DFT results

Sc2GeTe [P63/mmc]; r2SCAN meta-GGA; ratio of absorption cross-section to particle volume for a small sphere suspended in water at wavelengths of 400 to 700 nm 13 μm²/μm³; ratio of absorption cross-section to particle volume for a small sphere suspended in water at wavelengths of 700 to 1350 nm 5.0 μm²/μm³
monoclinic UCa2Tl3S6 [C2/m]; r²SCAN+rVV10; electron effective mass for density of states calculations 8.0 m0; N_c at 300 K 5.7e+20 per cm³; energy separation to the next conduction band of the same spin 0.00 eV; density of states effective mass of holes 23 m0; effective DOS N_v (T = 300 K) 2.8e+21 per cm³; splitting between the top valence band and the next same-spin band 0.17 eV
rhombohedral AuAg2MgY4 [R-3m]; r2SCAN meta-GGA; atomic volume 24.4 A^3/atom
hexagonal Os2Mg4LiH13 [P6_3/mmc]; r2SCAN meta-GGA; electron effective mass for density of states calculations 2.2 m0; N_c at 300 K 8.4e+19 per cm³; energy offset of the second conduction band from the first 0.03 eV; m_h* 8.5 m0; density of states effective mass of holes 12 m0; effective DOS N_v (T = 300 K) 1.1e+21 per cm³
CsLiZrCl6 [P-31c]; r²SCAN+rVV10; CBM effective mass 21.00 m0
hexagonal Sn3Ni2 [P6_3/mmc]; r2SCAN meta-GGA; 3d orbital population per Ni atom (occupied states) 8.9; occupied Ni 3d band centre relative to E_F -2.09 eV; 5s orbital population per Sn atom (occupied states) 1.5; occupied Sn 5s band centre relative to E_F -7.62 eV; 5p orbital population per Sn atom (occupied states) 2.7; occupied Sn 5p band centre relative to E_F -3.75 eV
Fr2LiBiI6 [Fm-3m]; r²SCAN+rVV10; d_NN(Li–I) 2.94 angstrom; d_NN(Bi–I) 3.05 angstrom; d_NN(Fr–I) 4.24 angstrom
tetragonal Rh3RuTi4 [P4/mmm]; r2SCAN meta-GGA; 3d orbital population per Ti atom (occupied states) 2.7; occupied Ti 3d band centre relative to E_F -2.93 eV; 4d orbital population per Ru atom (occupied states) 7.4; occupied Ru 4d band centre relative to E_F -3.33 eV; 4d orbital population per Rh atom (occupied states) 8.3; occupied Rh 4d band centre relative to E_F -3.69 eV